With r²SCAN, we obtain for the 14 non-hydroxyl O atoms (those within 4 Å of the defect) at interstitial H (charge -1; as a hydroxyl; nearest metals Zn at 2.4 Å, In at 2.6 Å, In at 2.6 Å, In at 2.7 Å and In at 2.9 Å) in amorphous InZnO_x (In/Zn = 5/1) (remark: not checked against measurements; a learned potential made the glass; metals trap two of the electrons, and in HSE06 such forms are almost never as stable as charge +1; includes a lasting rearrangement of the glass; without the cell's charged background, about 0.2 eV higher per unit of positive charge) an average defect-induced change in the initial-state O 1s binding energy of the same atoms of -0.03 eV.